Calculated properties

SrSi7N10 in Pc was studied in HSE06, where its theoretical least direct gap equals 5.54 eV and its theoretical band gap with spin-orbit coupling equals 5.33 eV.
(CO2)2(SO3) in C2 was studied in r2SCAN+rVV10, where its volume equals 14.0 Å³ per atom.
Cu16Zn7SnSi8Te16S16 in #3 was studied in r2SCANh, where its magnetic moment equals 0.00 μB per atom.
Within r²SCAN, Ba2ZrTiS6 in #7 is found to have a theoretical least direct gap of 0.94 eV.
Within r²SCAN, W32Mo2N35 in #65 is found to have a formation energy of -0.46 eV per atom.
The neutral Ti vacancy in Mg18Ti6O23 in #47 (Ti-rich conditions) was studied in r²SCAN, where its formation energy equals 0.74 eV.
Within r2SCAN+U, Ni16CrSi7O32 in #8 is found to have a bulk modulus of 160 GPa.
Within r2SCAN+rVV10, the (01-13) surface of Ca4Cd2As2Se3 in P-3m1 is found to have a surface energy of 0.57 J/m².
Within r²SCAN, CaMo3Se4 in #2 is found to have a shear modulus of 29 GPa and a Young's modulus of 72 GPa.
Within r²SCAN, PaVO5 in #14 is found to have a density of 6.32 g/cm³, an energy above competing phases of -31 meV/atom and a cohesive energy of 6.77 eV/atom.
CaAgSF in #54 was studied in r2SCAN+rVV10, where its formation energy equals -2.26 eV per atom.
CoNiPt2 in #123 was studied in r²SCAN, where its formation energy equals -0.14 eV per atom.
Within HSE06, Na2CaAl2SiO4(PO4)2 in #9 is found to have a theoretical band gap of 6.77 eV.
ScAg3Hg2 in C2/m was studied in r²SCAN, where its density equals 11.01 g/cm³, its energy above competing phases equals 44 meV/atom, its cohesive energy equals 2.41 eV/atom and its states at Fermi level equals 0.40 per eV per atom.
Zr5CSb3 in #62 was studied in r²SCAN, where its formation energy equals -0.69 eV per atom.
Measurements on Cu2ZnSiSe4 (orthorhombic, wurtzite-derived, Pmn21) find a band gap of 2.2 eV. Measurements on Cu2ZnSiSe4 (wurtz-stannite, Pmn21) find a smallest direct gap of 2.35 eV (300 K). stannite-type copper zinc silicon selenide was studied in HSE06, where its theoretical least direct gap equals 1.57 eV and its theoretical band gap with spin-orbit coupling equals 1.49 eV.
Ca4Ga7AlO16 in Pmn21 was studied in r²SCAN, where its theoretical band gap equals 4.25 eV.
B2TeF6 in #4 was studied in HSE06, where its theoretical band gap equals 2.42 eV.
GaBO3 (gallium orthoborate) in #15 was studied in r²SCAN (remark: with most of the surface rearranged), where its mean surface energy of the equilibrium shape equals 0.57 J/m², its share of the equilibrium shape on its main form of face equals 39 %, its flatness of the equilibrium shape equals 1.68, its elongation of the equilibrium shape equals 1.44, its sphericity of the equilibrium shape equals 0.83 and its formation energy of a 5 nm particle equals -2.189 eV per atom.
Within r²SCAN, LuPt3Be2 in #191 is found to have a theoretical band gap of 0.00 eV.
Within r2SCAN, against HSE06's band edges, Zn on Ga's site in In2Ga4O9 in P-3c1 is found to have a defect's deepest level, from the nearer band edge of 1.09 eV and a dopant acceptor level above the valence-band top of 1.09 eV.
Within r2SCAN+rVV10, B3AsP2 in #9 is found to have a formation energy of -0.36 eV per atom.
Within r²SCAN, Zr4BN2 in Cmcm is found to have a bulk modulus of 199 GPa.
Within r²SCAN, MgTa2O6 (magnesium ditantalate) in #146 is found to have a magnetic moment of 0.00 μB per atom.
Within HSE06, NaCrSnO4 in Pmc21 is found to have a theoretical least direct gap of 3.78 eV.
Within r²SCAN, Re2GaAlSi2 in Pmma is found to have a density of 10.74 g/cm³, an energy above competing phases of 7 meV/atom and a cohesive energy of 5.57 eV/atom.
Zr2MoSi4As2 in #139 was studied in r²SCAN, where its volume equals 17.2 Å³ per atom.
ScHfCN in #123 was studied in r²SCAN, where its volume equals 12.0 Å³ per atom.
Within r²SCAN, Sc4ZrN4 in #12 is found to have a magnetic moment of 0.00 μB per atom.
Within r²SCAN, CaY6Nb6O18 in #148 is found to have a formation energy of -3.16 eV per atom.
Sc3TiC2 in #194 was studied in r²SCAN (remark: the magnetic order is undecided), where its magnetic moment equals 0.11 μB per atom.
CsLiMg2Te3 in #17 was studied in r2SCAN+rVV10, where its magnetic moment equals 0.00 μB per atom.